HSE06 predicts that SrLuCuS3 (Cmcm, orthorhombic) has a calculated minimum direct energy gap of 2.48 eV.